Calculated properties

| compound | case | functional | remark | log₁₀ of the net reaction rate per surface site (s⁻¹) at 150 °C, side reactions ignored | log₁₀ of the net reaction rate per surface site (s⁻¹) at 250 °C, side reactions ignored | log₁₀ of the net reaction rate per surface site (s⁻¹) at 350 °C, side reactions ignored |
|---|---|---|---|---|---|---|
| amorphous SiO2 with 4.1 OH per nm² | reaction [C7H18NO2Si]* + Ru(tmm)(CO)3 → [C7H18NO2Si]Ru(tmm)(CO)2* + CO (Ru(tmm)(CO)3 = tricarbonyl(trimethylenemethane)ruthenium) at a full inhibitor layer of (3-aminopropyl)triethoxysilane (bound by APTES + H* → SiC7H18NO2* + C2H6O; 1.4 per nm²), 1.45 nm² cell, gas at 10 Pa | transition-state theory on rev-vdW-DF2//r2SCAN+rVV10 | not checked against measurements; an unconfirmed saddle; one patch of a glass that a learned potential made; other bonds change too; the slab has a lower form; with estimated vibrations | -14.2 | -11.8 | -10.2 |
| clean Ru(0001) | reaction HfCp(NMe2)3 → Hf(C5H5)(NMe2)2* + NMe2* (HfCp(NMe2)3 = (cyclopentadienyl)tris(dimethylamido)hafnium) at a full inhibitor layer of butylamine (bound by BuNH2 → C4H10N* + ½ H2; 2.5 per nm²), 10 Pa gas pressure, 1.57 nm² cell | transition-state theory on optB88-vdW//r2SCAN+rVV10 | not checked against measurements; an unconfirmed saddle; the inhibitors move aside, over an unknown barrier; the product can fall back, so it assumes a further step that takes 1 s; with estimated vibrations | -23.1 | -20.4 | -20.2 |
| amorphous Al2O3 film surface with an areal OH density of 7.2/nm² | reaction Mo(CO)6 → Mo(CO)5* + CO at a full inhibitor layer of acetic acid (bound by AcOH + OH* → C2H3O2* + H2O; 5.4 per nm²), 10 Pa gas pressure, 1.11 nm² cell | transition-state theory on r2SCAN+rVV10 | not checked against measurements; a surface atom is drawn up, over an unknown barrier; an unconfirmed saddle; one patch of a glass that a learned potential made; the reference layer relaxed to a lower form; the slab has a lower form; with estimated vibrations | -24.7 | -19.9 | -16.6 |
| a-Si3N4 with 4.3 NH2/nm² and 4.3 NH/nm² | reaction [CHO2]* + Hf(NMe2)4 → NMe2* + [CHO2]Hf(NMe2)3 (Hf(NMe2)4 = tetrakis(dimethylamido)hafnium) at a full inhibitor layer of HCOOH (bound by HCOOH + NH2* → CHO2* + NH3; 4.3 per nm²), 10 Pa gas pressure, 1.16 nm² cell | transition-state theory on r2SCAN+rVV10 | not checked against measurements; an unconfirmed saddle; its edge-sharing tetrahedra may be unusually reactive; one patch of a glass that a learned potential made; other bonds change too; the slab has a lower form; with estimated vibrations | -3.1 | -3.5 | -3.8 |